Simulation summary

compound, space group, case, method, remark, result
ordered Na₀.₅Li₀.₅BeP, P3̄m1, -, GGA-PBEsol, without LO-TO splitting, highest optical phonon frequency at Γ 674 cm^-1
(010) Ag2 S4 Sn1 Ti1 surface, Pmn2₁, 13.1 Å thin film, HISS, doubtful: it includes the strain energy of another functional's geometry, specific surface energy 0.14 J/m^2